DFT results

Zr2Mo3Al [P6_3/mmc, #194], spin-orbit: if heavy by anisotropic Eliashberg theory in r2SCAN -> Tc (anisotropic Eliashberg, r2SCAN, any SOC correction included) 2.6 K
ScZr3N3 [Cm, #8], spin-orbit: if heavy by anisotropic Eliashberg theory in r2SCAN -> Tc (anisotropic Eliashberg, r2SCAN, any SOC correction included) 0.1 K